Simulation summary

rev-vdW-DF2 gives the band of the Si-O stretch of OH bonded to Si (mixed with the motion of the slab's own bonds; bend of OH bonded to Si; the higher in wavenumber of 2 such; one mode per cell) at the reacting site after the step O-H* + O-Si(nPr)Cl2* → (O)2Si(nPr)Cl* + HCl (earlier: Si(nPr)Cl3 binds at O-H and loses Cl as HCl) on amorphous SiO₂ slab bearing 4.1 OH per square nanometer of surface (cell covering 1.5 square nanometres) (remark: not checked against measurements; one small patch, and a learned potential made the glass; the product may have lower forms) an out-of-plane IR intensity per cell of 110 km/mol.

rev-vdW-DF2 gives the band of the bend of CH bonded to two C and Hf (the 5th highest in wavenumber of 6 such; 4 modes per cell) at the reacting site after the step O-H* + HfCp2Cl2 → O-Hf(C5H5)2Cl* + HCl on hydroxylated monoclinic HfO2(-111), with 2.3 terminal OH and 2.3 bridging OH per nm² (1.3 nm² cell) (remark: such values missed their lab check in r2SCAN+rVV10; the product may have lower forms) an intensity-weighted band centre (harmonic) of 911 cm⁻¹.